Simulation summary

| Crystal | Symmetry | Theory | Result |
|---|---|---|---|
| GeTa3(PO4)6 | R3, #146 | r²SCAN | G-modulus 47.3 GPa; Young modulus 115 GPa; Poisson coefficient 0.21; ρ 4.23 g/cc; bulk modulus under hydrostatic loading 65.1 GPa; universal elastic anisotropy (AU) 1.7 |
| C13H12N2O | P-1, #2 | r2SCAN+rVV10 | NN H–N separation 1.03 angstrom; NN C–H separation 1.08 angstrom; NN C–O separation 1.23 angstrom; NN C–N separation 1.33 angstrom; C–C nearest-neighbor distance 1.38 angstrom |
| Ag2TiF6 | P-31m, #162 | HSE | calculated minimum vertical gap between the valence and conduction bands 4.62 eV; calculated SOC-corrected band gap 4.46 eV |
| K3SrNp2O9 | P3m1, #156 | r2SCAN+U | average net Bader charge per K atom 0.87 e; average net Bader charge per Sr atom 1.63 e; average net Bader charge per Np atom 2.87 e; average net Bader charge per O atom -1.11 e |
| Mg2NiRh | P4/mmm, #123 | r²SCAN | absolute value of eQV_zz/h at the nickel nucleus 3.88 MHz; highest NQR transition frequency for Ni 1.94 MHz; main component Vzz of the EFG tensor at Rh -2.23 ×10²¹ V/m²; EFG asymmetry parameter η at the Rh site 0.00 |
| Ni3Cu2Ga | Cmmm, #65 | r²SCAN | cell volume per atom 11.2 A^3/atom |
| Na3Cr2NpSe6 | C2/m, #12 | r²SCAN | number of electrons in occupied 3d states per Cr atom 4.7; band center ε_3d − E_VBM of occupied Cr states -2.67 eV; number of electrons in occupied 6d states per Np atom 2.1; number of electrons in occupied 5f states per Np atom 4.2; band center ε_5f − E_VBM of occupied Np states -0.64 eV; number of electrons in occupied 4p states per Se atom 4.8 |
| Cu5PdS4 | Pmmn | r²SCAN | plasma energy ħω_p 2.87 eV; root mean square (RMS) electron velocity on the Fermi surface 3.24 ×10⁵ m/s; ρλ 19.9 ×10⁻¹⁶ Ω m²; smallest principal plasma frequency 2.55 eV; maximum plasma energy ħω_p 3.19 eV; ρλ along the most favorable axis 15.8 ×10⁻¹⁶ Ω m² |
| NiPdPt2 | P4/mmm, #123 | r²SCAN | reflectance at 450 nm 64 %; reflectance at 550 nm 71 %; reflectance at 633 nm 75 %; reflectance at 650 nm 75 % |
| Sr2Pd3ZnGa4 | P-4m2, #115 | r²SCAN | hyperbolic window width 0.00 eV; mean interband ε″ (800–2500 nm) 40 |
| Sc6IrO12 | R-3, #148 | r²SCAN | Ir-projected spin moment magnitude from a calculation with spin-orbit coupling 1.11 μB |
| V4O5F7 | P1 | HSE | largest unsigned sphere-projected magnetic moment among vanadium sites 0.76 μB; largest unsigned sphere-projected magnetic moment among oxygen sites 0.13 μB |
| Na4PuSb3Te8 | R-3m, #166 | r2SCAN+rVV10 | E_f -0.73 eV atom⁻¹ |
| NaCaPS4 | P21/m, #11 | r²SCAN | me* (DOS) 1.1 m0; Nc at 300 K 2.7e+19 per cm³; splitting between the lowest and second-lowest conduction bands 0.26 eV; effective hole mass 1.4 m0; hole DOS mass mdh 2.5 m0; effective density of states in the valence band at 300 K 9.8e+19 per cm³ |
| Cs2CoSe2 | Ibam, #72 | r2SCAN+rVV10 | conduction-band effective mass along c 2.0 m0; electron effective mass along the a axis 19 m0; electron mass parallel to the b-axis 25 m0 |
| AgCo5S8 | F-43m, #216 | r²SCAN | number of electrons in occupied 4d states per Ag atom 9.6; normalized first moment of the occupied Ag 4d projected density of states about EF -4.37 eV; number of electrons in occupied 3d states per Co atom 7.6; normalized first moment of the occupied Co 3d projected density of states about EF -1.93 eV; number of electrons in occupied 3p states per S atom 4.6; normalized first moment of the occupied S 3p projected density of states about EF -3.94 eV |
| Ca2Al | I4/mmm | r²SCAN | mean Ca Bader volume 19.3 Å3; mean Al Bader volume 55.1 Å3 |
| La6P2TeSe3 | C2/m, #12 | r2SCAN+rVV10 | average net Bader charge per La atom 1.59 e; average net Bader charge per P atom -1.90 e; average net Bader charge per Te atom -1.37 e; average net Bader charge per Se atom -1.46 e |
| Sr2TcO4 | I4/mmm, #139 | r²SCAN | valence-band separation Ev1 − Ev2 within the VBM spin channel 0.41 eV |
| Zn4Ta2O9 | P-3c1, #165 | r²SCAN | main component Vzz of the EFG tensor at Ta 15.8 ×10²¹ V/m²; EFG asymmetry parameter η at the Ta site 0.00; absolute value of eQV_zz/h at the tantalum nucleus 1207 MHz; highest NQR transition frequency for Ta 259 MHz |
| Ba2RhN | I-42d, #122 | r2SCAN+rVV10 | ρ 5.49 g/cc |
| ZnFe(CO3)2 | P-1, #2 | r2SCAN+U | NN C–O separation 1.28 angstrom; NN Zn–O separation 2.09 angstrom; NN Fe–O separation 2.13 angstrom |
| NiTi2O2(PO4)2 | P21/c, #14 | r2SCAN+U | magnetization 0.14 T |
| Na2Ce2TiSiO6(CO3)2 | P-1 | HSE | largest unsigned sphere-projected magnetic moment among cerium sites 0.95 μB |
| V4Zn | I4/mmm, #139 | r²SCAN | E_f -0.02 eV atom⁻¹ |
| Zn7Ga6 | R-3m, #166 | r²SCAN | average net Bader charge per Zn atom 0.00 e; average net Bader charge per Ga atom 0.00 e |
| KEuGeS4 | P21, #4 | r2SCAN+rVV10 | CIE L* 43; CIELAB a* 2; b* (CIELAB color) -6; C*ab 6 |
| Na3ThPu2Se6 | C2/m, #12 | r2SCAN+rVV10 | on-site magnetic moment m_Th 0.07 μB; on-site magnetic moment m_Pu 5.11 μB |
| Sr2CuAu4Al3 | P-4m2, #115 | r²SCAN | plasma energy ħω_p 4.83 eV; root mean square (RMS) electron velocity on the Fermi surface 6.08 ×10⁵ m/s; ρλ 14.2 ×10⁻¹⁶ Ω m²; smallest principal plasma frequency 3.49 eV; maximum plasma energy ħω_p 5.37 eV; ρλ along the most favorable axis 11.5 ×10⁻¹⁶ Ω m² |
| AgCuZnF6 | C2/c | r2SCAN+U | total magnetic moment per atom 0.00 μB/atom |
| Li3RhNp2Se6 | C2/m, #12 | r²SCAN | average net Bader charge per Li atom 0.90 e; average net Bader charge per Rh atom 0.40 e; average net Bader charge per Np atom 1.77 e; average net Bader charge per Se atom -1.11 e |
| NiMoO(PO4)2 | Pnma | r2SCAN+U | NN P–O separation 1.50 angstrom; NN Mo–O separation 1.75 angstrom; NN Ni–O separation 1.97 angstrom |